Relaxed structures from a DFT study of these cases:
- bulk wurtzite Zn0.67Mg0.33O; ordered alloy with zigzag chains of the rarer cation, stress-free
- bulk hcp Re; stress-free
- a shorted capacitor of wurtzite Zn0.67Mg0.33O (0001) between Re(0001) electrodes; 8 cation planes thick, ordered alloy with zigzag chains of the rarer cation, hcp Re strained to fit the film, single domain

They can include metastable forms, forms that only their symmetry keeps from distorting, and reference structures, such as a clean host or a free molecule. Many lattices were held, and may come from another functional. Learned potentials proposed many of the starting structures, and made any amorphous part.

A periodic stack of film and electrode (8 Mg, 24 O, 24 Re and 16 Zn atoms), relaxed in r2SCAN+rVV10 with its third lattice vector free:
72
Lattice="5.6074 0 0 -2.8037 4.8578 0 0.5581 -0.3906 34.1496" pbc="T T T"
Zn -0.275 3.115 0.01
Mg 2.689 4.742 0.002
O 0.018 0.056 1.921
O 2.817 1.613 1.893
O -0.043 3.296 2.006
Zn 1.851 3.254 2.508
Mg 1.864 0.058 2.599
Zn 4.663 1.654 2.602
O 1.871 3.282 4.491
O 1.842 0.053 4.552
O 4.663 1.645 4.557
Zn 0.001 3.282 5.134
Mg 5.586 0.028 5.167
Zn 2.788 1.674 5.17
O 5.619 0.028 7.124
O 2.804 1.653 7.134
O 0.009 3.278 7.109
Mg 1.88 0.03 7.737
Zn 4.683 1.658 7.739
Zn 1.87 3.274 7.761
O 1.865 0.02 9.692
O 4.685 1.635 9.713
O 1.878 3.267 9.728
Mg 5.62 0.023 10.337
Zn 2.808 1.631 10.329
Zn -0.003 3.267 10.334
O 5.662 0.011 12.298
O 2.819 1.606 12.298
O 0.013 3.27 12.302
Zn 4.7 1.631 12.889
Zn 1.898 3.246 12.883
Mg 1.9 0.01 12.982
O 1.877 3.247 14.844
O 4.678 1.618 14.851
O 1.863 0.005 14.967
Mg 5.562 0.002 15.499
Zn 2.831 1.671 15.517
Zn 0.031 3.197 15.508
O 5.58 -0.003 17.456
O 2.853 1.665 17.482
O 0.06 3.192 17.473
Mg 1.892 -0.007 17.859
Zn 4.708 1.614 18.288
Zn 1.903 3.25 18.306
Re 4.728 0.035 20.663
Re 0.5 2.47 20.659
Re 3.318 2.456 20.668
Re 1.919 0.042 20.761
Re 1.922 3.277 22.749
Re 3.336 0.849 22.761
Re 0.513 0.861 22.756
Re -0.886 3.265 22.759
Re 1.907 0.05 25.077
Re 4.713 0.047 25.081
Re 0.51 2.477 25.067
Re 3.311 2.477 25.066
Re 0.514 0.857 27.196
Re 3.315 0.857 27.197
Re -0.896 3.269 27.175
Re 1.907 3.275 27.178
Re 1.899 0.024 29.48
Re 4.711 0.023 29.483
Re 0.512 2.531 29.494
Re 3.307 2.517 29.503
Re 0.517 0.929 31.51
Re 3.299 0.899 31.511
Re 1.93 3.184 31.645
Re -0.88 3.176 31.653
O 4.705 0.142 32.821
O 1.883 0.107 32.874
O 2.141 2.757 33.828
Zn 3.703 1.669 34.146
